crystal  symmetry  theory  result
Al3CuTi2  No. 166  DFT-r2SCAN  avg. Bader charge (Ti) 1.03 e; avg. Bader charge (Cu) -2.34 e; avg. Bader charge (Al) 0.09 e
RhZr2Y  No. 99  DFT-r2SCAN  avg. Bader charge (Y) 1.29 e; avg. Bader charge (Zr) 0.29 e; avg. Bader charge (Rh) -1.87 e